According to r²SCAN+D3(BJ), HfZrS3Te in Cm (biaxially strained by +1.5% in the (100) plane) has a cell length a of 14.09 Å, a cell length b of 3.790 Å, a c-axis length of 6.539 Å, a density ρ of 5.300 g/cm³, a nearest-neighbor distance averaged over all atoms of 2.605 Å and a shortest bond length from S to its first coordination sphere of 2.527 Å. According to HSE06, La2Zn2AsSbO2 in P4mm (biaxially strained by +1.6% in the (001) plane) has a cell length a of 4.227 Å, a c-axis length of 9.247 Å, a density ρ of 6.403 g/cm³, a nearest-neighbor distance averaged over all atoms of 2.517 Å, a shortest bond length from Sb to its first coordination sphere of 2.722 Å and a largest Sb–ligand distance in the first coordination shell of 2.722 Å.